Calculated properties

C<sub>7</sub>H<sub>8</sub>N<sub>2</sub>O<sub>2</sub> (space group P-1); r2SCAN+rVV10; average atomic basin volume of carbon from Bader analysis: 9.7 Å3; average atomic basin volume of hydrogen from Bader analysis: 6.0 Å3; average atomic basin volume of oxygen from Bader analysis: 15.8 Å3; average atomic basin volume of nitrogen from Bader analysis: 12.4 Å3
Cu6GaSn (space group P-6m2); r2SCAN; average atomic basin volume of copper from Bader analysis: 12.3 Å3; average atomic basin volume of gallium from Bader analysis: 13.9 Å3; average atomic basin volume of tin from Bader analysis: 17.1 Å3
BaSr7Ti8O24 (space group Pm-3m); r2SCAN; average atomic basin volume of barium from Bader analysis: 19.9 Å3; average atomic basin volume of strontium from Bader analysis: 15.5 Å3; average atomic basin volume of titanium from Bader analysis: 6.7 Å3; average atomic basin volume of oxygen from Bader analysis: 12.5 Å3
Ba2ZnAs2 (space group P21/c); r2SCAN+rVV10; average atomic basin volume of barium from Bader analysis: 29.1 Å3; average atomic basin volume of zinc from Bader analysis: 22.7 Å3; average atomic basin volume of arsenic from Bader analysis: 39.3 Å3
NiPt<sub>5</sub>V<sub>2</sub> (space group Pbam); r2SCAN; average atomic basin volume of vanadium from Bader analysis: 9.2 Å3; average atomic basin volume of nickel from Bader analysis: 10.8 Å3; average atomic basin volume of platinum from Bader analysis: 17.0 Å3
CaLa2Zn2 (space group P4/mbm); r2SCAN; average atomic basin volume of calcium from Bader analysis: 20.8 Å3; average atomic basin volume of lanthanum from Bader analysis: 29.7 Å3; average atomic basin volume of zinc from Bader analysis: 33.3 Å3
Fe<sub>2</sub>MnPt (space group I4/mmm); r2SCAN; average atomic basin volume of manganese from Bader analysis: 10.6 Å3; average atomic basin volume of iron from Bader analysis: 11.5 Å3; average atomic basin volume of platinum from Bader analysis: 19.6 Å3
InIrRuSc (space group Pmmm); r2SCAN; average atomic basin volume of scandium from Bader analysis: 9.6 Å3; average atomic basin volume of ruthenium from Bader analysis: 19.3 Å3; average atomic basin volume of iridium from Bader analysis: 21.8 Å3; average atomic basin volume of indium from Bader analysis: 14.9 Å3